compound & system & theory & remark & result \\
\hline
the gas-phase ion-pair formation e⁻ + n-C6H14 → nBu⁺ (rearranged) + C2H5⁻ + e⁻ & parent molecule: hexane & B2GP-PLYP-D3(BJ)//ωB97X-D3(BJ) & not checked against measurements & thermochemical threshold at 0 K 11.00 eV \\
H-covered Si$_{0.5}$Ge$_{0.5}$(100)-(2×1) in which both atoms of every dimer carry one H each & reaction Si-H* + SiMe3(NMe2) → Si-NMe2* + SiHMe3 (SiMe3(NMe2) = (dimethylamino)trimethylsilane), 1.22 nm² cell, gas at 10 Pa & transition-state theory on rev-vdW-DF2//r2SCAN+rVV10 & this method missed its lab check on sticking probabilities; one random arrangement of the alloy; with estimated vibrations & common logarithm of the net per-site reaction rate in s⁻¹ at 150 °C, competition from other reactions ignored -13.2; common logarithm of the net per-site reaction rate in s⁻¹ at 250 °C, competition from other reactions ignored -11.0; common logarithm of the net per-site reaction rate in s⁻¹ at 350 °C, competition from other reactions ignored -9.5; common logarithm of the net per-site reaction rate in s⁻¹ at 450 °C, competition from other reactions ignored -8.4 \\
elementary step CH$_{3}$O* + * → HCHO* + H* on NbSi$_{2}$(10-12) with Si termination & - & harmonic transition-state theory on r2SCAN+rVV10//rev-vdW-DF2 & the same calculation in rev-vdW-DF2 missed its lab check on barriers; the surface itself rearranges & log10 of the backward rate constant in site⁻¹ s⁻¹ at 300 °C and unit coverages 2.5 \\
interstitial hydrogen in amorphous indium gallium zinc oxide (In:Ga:Zn = 1:4:1) & charge -1, with H bonded to Ga at 1.56 Å, and 2.51 Å from the nearest O & DFT (r2SCAN) & a learned potential made the glass; this method's wavenumbers just missed their lab check & ω$_{max}$ of H (harmonic) 1889 cm⁻¹; H Bader charge -0.44 e \\
the gas-phase ion-pair formation e⁻ + InH3(OMe2) → InH3⁻ + Me2O⁺ + e⁻ & - & B2GP-PLYP-D3(BJ)//ωB97X-D3(BJ) & not checked against measurements & thermochemical threshold at 0 K 9.96 eV \\
In-Ga-Zn oxide (amorphous, 2:1:3 metal atomic ratio) & In atom (bonded to 5 O; 3.60 Å from the defect) at an O vacancy holding one H (charge +1; as H on metal; the missing O was bonded to 2 In and 1 Zn; nearest metals Zn at 1.8 Å, In at 2.0 Å, In at 2.3 Å, In at 3.3 Å and Zn at 3.5 Å) & LAK on r2SCAN geometries & such values missed their lab check, which had only other elements; a learned potential made the glass & ¹¹⁵In nuclear quadrupole coupling constant (C_Q) -134 MHz \\
4H-SiC & Fe dopant on a Si site (FeSi), in its lowest form at each charge & hybrid DFT (HSE06) & not checked against measurements & minimum principal component of the elastic dipole tensor, charge state -1, Fermi level at the valence band maximum (positive for expansion) 5.5 eV; P$_{2}$ (principal elastic dipole components ordered P$_{1}$ ≤ P$_{2}$ ≤ P$_{3}$, positive = expansive), q = -1, E$_{F}$ = E$_{VBM}$ 5.5 eV; maximum principal elastic dipole, charge -1, E$_{F}$ − E$_{VBM}$ = 0 (positive for expansion) 9.5 eV \\
clean Ru(0001) & ordered monolayer of the alcohol C8H18O (R-OH → RO* + ½ H2, R = octyl) & BEEF-vdW on rev-vdW-DF2 geometries & not checked against measurements; a small difference, which magnifies errors & reaction energy ΔE$_{r}$ per molecule inserted into the monolayer (from 3.97 to 4.54 molecules/nm², negative if downhill) -0.6 eV; reaction energy ΔE$_{r}$ per molecule inserted into the monolayer (from 4.54 to 5.29 molecules/nm², negative if downhill) -0.4 eV \\
Hf$_{0.5}$Zr$_{0.5}$O$_{2}$:Ti (Pca2₁, Ti on 6.25% of cation sites) & clamped to the polar phase's (001) plane at +3% biaxial strain, in its own lowest orientation, one quasi-random Hf15Zr15Ti2O64 cell & DFT-PBEsol & not checked against measurements & energy relative to the polar o-phase (Pca2_1) film -19.6 meV per formula unit \\
Mo native oxide, modeled as a-MoO$_{3}$ with 4.1 OH/nm² & reaction O-H* + HfCp(NMe2)3 → O-Hf(C5H5)(NMe2)2* + HNMe2 (HfCp(NMe2)3 = (cyclopentadienyl)tris(dimethylamido)hafnium), 1.46 nm² cell, gas at 10 Pa & transition-state theory on HSE06-D3(BJ)//r2SCAN+rVV10 & r2SCAN+rVV10 missed its lab check on sticking probabilities; an electron probably moves on adsorption; an upper limit; its electronic state is in doubt; no saddle was found; one patch of a glass that a learned potential made & common logarithm of the net per-site reaction rate in s⁻¹ at 150 °C, competition from other reactions ignored 4.1; common logarithm of the net per-site reaction rate in s⁻¹ at 250 °C, competition from other reactions ignored 4.1; common logarithm of the net per-site reaction rate in s⁻¹ at 350 °C, competition from other reactions ignored 4.0; common logarithm of the net per-site reaction rate in s⁻¹ at 450 °C, competition from other reactions ignored 4.0 \\
OH-terminated amorphous SiO$_{2}$ (4.1 OH nm⁻²) & band of the symmetric Si-O stretch of OH bonded to Si (mixed with the motion of the slab's own bonds; one mode per cell) at the reacting site after the step O-H* + SiMe3Cl → O-SiMe3* + HCl, 1.5 nm² cell & r2SCAN+rVV10 & such values missed their lab check in r2SCAN+rVV10; one small patch, and a learned potential made the glass; the product may have lower forms & vibrational frequency in the harmonic approximation 905 cm⁻¹ \\
dissociation of adsorbed Al(CH$_{3}$)$_{2}$F into adsorbed Al(CH$_{3}$)$_{2}$ and F on the Al/Rh-terminated RhAl(110) surface & - & optB88-vdW//rev-vdW-DF2 & this method puts whole depositions too far uphill & reaction energy E$_{rxn}$, non-interacting separate adsorbates 0.85 eV \\
amorphous HfO2 with 6.7 OH per nm² & reaction [C4H11O3P]* + Ru(tmm)(CO)3 → [C4H11O3P]Ru(tmm)(CO)2* + CO (Ru(tmm)(CO)3 = tricarbonyl(trimethylenemethane)ruthenium) at a full inhibitor layer of butylphosphonic acid (bound by BuPO3H2 + OH* → PC4H10O3* + H2O; 3.3 per nm²), 1.19 nm² cell, gas at 10 Pa & transition-state theory on HSE06-D3(BJ)//r2SCAN+rVV10 & not checked against measurements; one patch of a glass that a learned potential made; with estimated vibrations & k$_{B}$ T² d ln k/dT for the reaction from the adsorbed state at 250 °C 2.34 eV; decadic logarithm of the rate coefficient in s⁻¹ for reaction out of the adsorbed state at 250 °C -9.4; log10 k$_{r}$ (reverse reaction, k$_{r}$ in s⁻¹) at 250 °C 8.4; E$_{a}$,des of the gaseous product at 250 °C (Arrhenius) 0.10 eV; base-10 logarithm of the product desorption rate constant in s⁻¹ at 250 °C 12.9; log10 of the reactive sticking coefficient at 250 °C -22.1 \\
(Zn, Ti)-codoped AlN in the rocksalt structure (16.7% and 16.7% of cation sites, respectively) & stress-free, one quasi-random Al32Zn8Ti8N48 cell & r2SCAN+rVV10 & not checked against measurements & cell length a 4.123 Å \\
HfNCl$_{2}$* dissociation to HfCl$_{2}$* and N* on HfN(100) with mixed Hf/N termination & - & r2SCAN+rVV10//rev-vdW-DF2 & the same calculation in rev-vdW-DF2 missed its lab check; the program warned about an electronic state & energy barrier for the surface reaction from the adsorbed initial state 3.08 eV \\
the gas-phase reaction GeH3(OSiMe3) → GeH2 + SiMe3(OH) & - & transition-state theory on r2SCAN-D4//PBE0-D3(BJ) & not checked against measurements & base-10 logarithm of the high-pressure limiting rate constant (in s⁻¹) at 200 °C -12.2; base-10 logarithm of the high-pressure limiting rate constant (in s⁻¹) at 300 °C -7.8; base-10 logarithm of the high-pressure limiting rate constant (in s⁻¹) at 400 °C -4.6 \\
*MoCl$_{5}$ + *B → *MoCl$_{4}$ + *BCl on Mo(321) & - & rev-vdW-DF2 & this method missed its lab check; the barrier may be far too high, as the path may not begin at the reactant's lowest pose; further bonds break past the saddle & activation barrier from reactants adsorbed at infinite separation 1.21 eV \\
amorphous InGaZnO$_{4}$ surface at a coverage of 6.9 OH per nm² & surface O atom (bonded to Ga and In, and to Zn of the adsorbate; 0.3 Å below the adsorbate-free surface's top heavy atom) beside the adsorbed product of the step O-H* + O-ZnEt* → (O)2Zn* + C2H6 (earlier: ZnEt2 binds at O-H and loses Et as C2H6), coverage 0.86 per nm² & r2SCAN on r2SCAN+rVV10 geometries & one small patch, and a learned potential made the glass; the surface is metastable, as it has a lower form; the product may have lower forms & initial-state Bader charge of O (no core hole) -1.22 e; Bader charge of O with the core hole (hole charge included) -0.76 e \\
initial complex of TaI$_{5}$ with BH$_{3}$ on the gas-phase ligand-exchange pathway to TaHI$_{4}$ + BH$_{2}$I & singlet & ωB97X-D3(BJ) & - & length of the Ta–I bond that is cleaved in the reaction 2.72 Å; MBO of the Ta–I bond that breaks in the reaction 0.97; length of the B–H bond that is cleaved in the reaction 1.20 Å; MBO of the B–H bond that breaks in the reaction 0.96; separation of the tantalum and hydrogen atoms between which the reaction forms a bond 3.71 Å; Mayer bond order of the Ta–H bond formed in the reaction 0.00 \\
Si & N–Sn defect pair (N$_\text{i}$–Sn$_\text{Si}$), charge 0, spin 1/2, about Cs symmetry, nucleus: Si with 1 N at 1.73 Å and 3 Si at 2.29 to 2.65 Å, with the most spin & r2SCAN on HSE06 geometries & sensitive to the k-mesh & ∫(ρ↑ − ρ↓) dV over the atom's Voronoi cell 0.355 electrons \\
conversion of aqueous [Zn(H$_{2}$O)$_{6}$]²⁺ to [Zn(C$_{2}$H$_{4}$NO$_{2}$)(H$_{2}$O)$_{4}$]⁺ with uptake of one C$_{2}$H$_{4}$NO$_{2}$⁻ and loss of 2 H$_{2}$O & ligand, in any protonation state: glycinate & PBE0-D3(BJ)/SMD//B3LYP-D4 with 12 explicit outer waters & the same calculation in ωB97M-V/SMD missed its lab check; the method's mean absolute error on like measurements is 2.2 log units & log₁₀ K$_{bind}$ (25 °C) 8.6 \\
aqueous conversion of [Ag(NH2OH)(H2O)3]⁺ (roughly seesaw, singlet, ligand bound by 1 amine N, protonated at O on N) to [Ag(NH2OH)(H2O)]⁺ (linear, singlet, ligand bound by 1 amine N, protonated at O on N) & balanced by liquid water; ligand, in any protonation state: hydroxylamine & ωB97M-V/SMD//B3LYP-D4 with no outer waters & not checked against measurements & ΔG° at 25 °C -3.3 kJ mol⁻¹ \\
dissociation of adsorbed SiH$_{2}$Cl into adsorbed SiHCl and H on the Co/Si-terminated CoSi(100) surface & - & harmonic transition-state theory on rev-vdW-DF2 & this method missed its lab check on barriers & log₁₀ of the forward rate constant k$_{f}$ (s⁻¹) at 200 °C 10.8; log₁₀ of the forward rate constant k$_{f}$ (s⁻¹) at 300 °C 11.3; log₁₀ of the forward rate constant k$_{f}$ (s⁻¹) at 400 °C 11.7 \\
gaseous AlH2(OMe) & name: dihydrido(methoxo)aluminium & ωB97M-V//ωB97X-D3(BJ) & - & Al 3p contribution to the orbital occupied by the extra electron at the optimized anion geometry 67 %; Al 3s contribution to the orbital occupied by the extra electron at the optimized anion geometry 14 %; H 1s contribution to the orbital occupied by the extra electron at the optimized anion geometry 7 %; O 2p contribution to the orbital occupied by the extra electron at the optimized anion geometry 5 %; added-electron orbital character not attributable to occupied free-atom shells (geometry-optimized anion) 7 %; root-mean-square orbital radius r$_{rms}$ of the excess electron (relaxed anion) 2.3 Å \\
gaseous ZnMe(NC4H8)⁺ & doublet, cation of: methyl(pyrrolidino)zinc & ωB97X-D3(BJ) & - & zero point energy (ZPE) 4.200 eV \\
second transition state in the aqueous cleavage of the Si-N bond of SiH(NH2)2-NHSiH3 (a cluster model of hydrogen-rich nitride or polysilazane) by water (helped by H3PO4) & 3 further explicit waters, etchant at 1 mol/L, associative path; at this point: 2 H transfers & B3LYP-D4/C-PCM & - & length of the Si–N bond to the leaving group 1.729 Å; magnitude of the imaginary frequency ν‡ 770 cm⁻¹ \\
amorphous Ga-Zn oxide (Ga:Zn = 5:1) & Ga atom (neighbours O at 1.82, 1.84, 1.85 and 1.85 Å; nearest metal Ga at 3.09 Å; 3.67 Å from the defect) at an O vacancy holding one H (charge 0; as H on metal; the missing O was bonded to 3 Ga; nearest metals Ga at 1.6 Å, Ga at 1.8 Å, Ga at 2.3 Å, Ga at 3.4 Å and Ga at 3.5 Å) & LAK on r2SCAN geometries & a learned potential made the glass; this form is never the stable one in HSE06 & integrated s spin density within the atom's PAW sphere 0.003 electrons; α minus β p-electron population in the atom's PAW sphere 0.003 electrons; net spin of d character in the atom's projector augmented-wave sphere 0.001 electrons \\
adlayer of dmap on Al-terminated θ-CuAl2(001) & 1.83 nm² cell, dmap: 1-dimethylamino-2-propoxide & rev-vdW-DF2 & not checked against measurements & mean formation energy per adsorbate at 0.5 per nm², referenced to CH$_{4}$(g), H$_{2}$O(g), NH$_{3}$(g) and H$_{2}$(g) 2.08 eV; mean formation energy per adsorbate at 1.1 per nm², referenced to CH$_{4}$(g), H$_{2}$O(g), NH$_{3}$(g) and H$_{2}$(g) 2.15 eV; mean formation energy per adsorbate at 1.6 per nm², referenced to CH$_{4}$(g), H$_{2}$O(g), NH$_{3}$(g) and H$_{2}$(g) 2.30 eV; mean formation energy per adsorbate at 2.2 per nm², referenced to CH$_{4}$(g), H$_{2}$O(g), NH$_{3}$(g) and H$_{2}$(g) 2.44 eV; mean formation energy per adsorbate at 2.7 per nm², referenced to CH$_{4}$(g), H$_{2}$O(g), NH$_{3}$(g) and H$_{2}$(g) 2.59 eV; mean formation energy per adsorbate at 3.8 per nm², referenced to CH$_{4}$(g), H$_{2}$O(g), NH$_{3}$(g) and H$_{2}$(g) 2.98 eV \\
Mg-substituted polar orthorhombic Hf$_{0.5}$Zr$_{0.5}$O$_{2}$ with Mg on 3.12% of cation sites and 1.56% of the O sites vacant to compensate it & (001) film at -3% biaxial strain, one quasi-random Zr16Hf15MgO63 cell, uniform polarization reversal through the tetragonal structure & DFT-PBEsol & not checked against measurements & activation barrier for ferroelectric switching 48.4 meV per formula unit; ΔE(reversed − initial), same dopant site occupancy 13.1 meV per formula unit; P$_{sp}$ (half the switching charge along c) 58.8 μC cm⁻² \\
Mo(NH)Br$_{4}$* dissociation to Mo(NH)Br$_{3}$* and Br* on the Mo/N termination of β-Mo$_{2}$N(001) & - & harmonic transition-state theory on optB88-vdW//rev-vdW-DF2 & the same calculation in rev-vdW-DF2 missed its lab check on barriers; the program warned about an electronic state & log10 of the backward rate constant in site⁻¹ s⁻¹ at 300 °C and unit coverages 1.9 \\
the gas-phase dissociation TaCl3(NEtMe) → TaCl3 + NEtMe & - & ωB97M-V//ωB97X-D3(BJ) & not checked against measurements; a ground state's spin is unsure; spin-contaminated & bond dissociation energy at 0 K 3.73 eV \\
monoclinic P21/c-phase ZrO$_{2}$ containing Si on 12.5% of the cation sites, with the dopants filling one cation plane and then the adjacent one, normal to the polar phase's c axis & stress-free, Zr28Si4O64 cell & r2SCAN+rVV10 & the monoclinic phase is strongly distorted & Bader charge of Si (average) 3.31 e; Bader charge of Zr (average) 2.68 e; Bader charge of O (average) -1.38 e \\